Calculated properties

[DFT-LDA] VPO5 (space group P4/nmm, No. 129), nanosheet, 1-layer: VBM depth below vacuum = 7.94 eV